Computed values

Within SevenNet-0 (machine-learned potential), a neutral cobalt-on-scandium antisite defect in Sc3Co2In4 (P-6, No. 174) (27-atom cell, from the pure elements) is found to have a formation enthalpy of 2.30 eV.
Within hybrid DFT (HSE06), a neutral gallium-site vacancy (site 1 of 2) in YSc2Ga3N6 (C2/m, No. 12) (36-atom cell, from the pure elements) (remark: doubtful: it includes the strain energy of another functional's geometry) is found to have a formation enthalpy of 6.94 eV.
Within r²SCAN+SOC, a neutral gallium-site vacancy (10-fold site) in BaCo2Ga9 (P6/mmm, No. 191) (24-atom cell, from the pure elements) is found to have a formation enthalpy of 1.31 eV.
Within DFT (PBEsol), a neutral germanium-site vacancy (5-fold site) in Sr2MgRh4Ge3 (P-4m2, No. 115) (30-atom cell, from the pure elements) is found to have a formation enthalpy of 3.45 eV.
Within SOGGA, a neutral tin-site vacancy in a sheet of NbSn2S6 (36-atom cell, from the pure elements) (remark: doubtful: it includes the strain energy of another functional's geometry) is found to have a formation enthalpy of 4.10 eV.
A neutral hafnium-site vacancy in Ba3Hf2VO9 (P-3m1, No. 164) (30-atom cell, from the pure elements) was studied in hybrid DFT (HSE06) (remark: doubtful: it includes the strain energy of another functional's geometry), where its formation enthalpy equals 13.65 eV.
A neutral platinum-on-selenium antisite defect (site 3 of 4) in TiSnPt2Se8 (C2/m, No. 12) (24-atom cell, from the pure elements) was studied in DFT (r2SCAN) (remark: doubtful: it includes the strain energy of another functional's geometry), where its formation enthalpy equals 1.19 eV.
A neutral Rh vacancy in MgRh2NiC (P4/mmm) (30-atom cell, from the pure elements) was studied in optB88-vdW (remark: doubtful: it includes the strain energy of another functional's geometry), where its formation enthalpy equals 1.05 eV.
Within r²SCAN+D3(BJ), a neutral titanium-site vacancy (site 1 of 2) in ordered Zr0.2Ti0.8Se2 (P-3m1, No. 164) (45-atom cell, from the pure elements) is found to have a formation enthalpy of 6.77 eV.
A neutral Ca-on-La antisite in CaLa2Cu2Al7 (C2/m) (36-atom cell, from the pure elements) was studied in r²SCAN+rVV10, where its formation enthalpy equals 0.55 eV.
A neutral phosphorus-site vacancy (site 1 of 3) in ordered GaP0.875As0.125 (R3, No. 146) (32-atom cell, from the pure elements) was studied in DFT (LDA) (remark: doubtful: it includes the strain energy of another functional's geometry), where its formation enthalpy equals 2.53 eV.
A neutral selenium-on-sulfur antisite defect (site 2 of 5) in TiMo3S5Se3 (Cm, No. 8) (24-atom cell, from the pure elements) was studied in PET-OMat-S (machine-learned potential) (remark: doubtful: it includes the strain energy of another functional's geometry), where its formation enthalpy equals 0.35 eV.
Within DFT (LDA), a neutral zinc-site vacancy in Ca2RhZn3 (R-3m, No. 166) (24-atom cell, from the pure elements) (remark: doubtful: it includes the strain energy of another functional's geometry) is found to have a formation enthalpy of 1.44 eV.
Within hybrid DFT (HSE06), a neutral oxygen interstitial in In4Al3Sb7 (Cm, No. 8) (42-atom cell, from the pure elements) (remark: doubtful: it includes the strain energy of another functional's geometry) is found to have a formation enthalpy of -1.85 eV.
A neutral Rh interstitial in Y5Rh2Pd (Fmmm) (32-atom cell, from the pure elements) was studied in hybrid DFT (HSE06) (remark: doubtful: it includes the strain energy of another functional's geometry), where its formation enthalpy equals -0.84 eV.
A neutral H interstitial in Sc6IrO12 (R-3) (38-atom cell, from the pure elements) was studied in hybrid DFT (HSE06), where its formation enthalpy equals -1.02 eV.
Within hybrid DFT (HSE06), a neutral ruthenium-site vacancy (next to 2 Ge, 2 Mo, 4 Ru and 6 Si) in Mo2Ru3Si3Ge2 (P2/m, No. 10) (30-atom cell, from the pure elements) (remark: doubtful: it includes the strain energy of another functional's geometry) is found to have a formation enthalpy of 1.97 eV.
A neutral Ga interstitial in Ba2In3Ga4Sn (P-4m2) (30-atom cell, from the pure elements) was studied in SG4 (remark: doubtful: it includes the strain energy of another functional's geometry), where its formation enthalpy equals 1.41 eV.
Within MACE-MPA-0 (machine-learned potential), a neutral calcium-site vacancy in Ca3GeN3 (R-3, No. 148) (28-atom cell, from the pure elements) is found to have a formation enthalpy of 3.09 eV.
Within rVV10, a neutral S vacancy (next to 1 Re and 2 W) in W3ReS4Se4 (Pmm2) (24-atom cell, from the pure elements) is found to have a formation enthalpy of 2.47 eV.
A neutral selenium-site vacancy (site 3 of 4) in ordered Cd0.5Zn0.5S0.5Se0.5 (R3m, No. 160) (48-atom cell, from the pure elements) was studied in hybrid DFT (HSE06) (remark: doubtful: it includes the strain energy of another functional's geometry), where its formation enthalpy equals 2.19 eV.
Within DFT (PBEsol), a neutral iodine-site vacancy (site 1 of 3) in TlIn4I5 (Immm, No. 71) (30-atom cell, from the pure elements) is found to have a formation enthalpy of 2.61 eV.
A neutral oxygen interstitial in Hf4Zr4CN7 (Cm, No. 8) (48-atom cell, from the pure elements) was studied in hybrid DFT (HSE06) (remark: doubtful: it includes the strain energy of another functional's geometry), where its formation enthalpy equals -0.56 eV.
A neutral selenium-on-platinum antisite defect (site 2 of 2) in TiPt3Se8 (P-3m1, No. 164) (36-atom cell, from the pure elements) was studied in r²SCAN+D3(BJ), where its formation enthalpy equals 1.97 eV.
A neutral magnesium-site vacancy (12-fold site) in SrMg6Au4 (P-6m2, No. 187) (33-atom cell, from the pure elements) was studied in MACE-MPA-0 (machine-learned potential), where its formation enthalpy equals 1.17 eV.
Within DFT (r2SCAN), a neutral silicon-on-germanium antisite defect (site 1 of 3) in ordered Ge1.5SnSi0.5N4 (Pm, No. 6) (28-atom cell, from the pure elements) is found to have a formation enthalpy of -2.74 eV.
Within DFT (LDA), a neutral hydrogen interstitial in Ca2Mg5Y (I4/mmm, No. 139) (32-atom cell, from the pure elements) (remark: doubtful: it includes the strain energy of another functional's geometry) is found to have a formation enthalpy of -0.38 eV.
Within DFT (PBEsol), a neutral zinc-on-platinum antisite defect in SrMgPt2Zn (I-4m2, No. 119) (25-atom cell, from the pure elements) is found to have a formation enthalpy of 1.21 eV.
A neutral hafnium-site vacancy in ScHf2Co4Si4 (C2/m, No. 12) (33-atom cell, from the pure elements) was studied in DFT (r2SCAN), where its formation enthalpy equals 4.60 eV.
Within DFT (PBEsol), a neutral selenium-on-sulfur antisite defect in ordered Cd0.4Zn0.6S0.2Se0.8 (C2, No. 5) (40-atom cell, from the pure elements) is found to have a formation enthalpy of 0.25 eV.
A neutral Cl vacancy (site 1 of 2) in Na2LiScCl6 (R3) (40-atom cell, from the pure elements) was studied in DFT (PBEsol), where its formation enthalpy equals 4.18 eV.
A neutral tantalum-site vacancy in La2Ta2O5Se2 (I4/mmm, No. 139) (33-atom cell, from the pure elements) was studied in PET-MAD-S 1.6 (machine-learned potential), where its formation enthalpy equals 0.18 eV.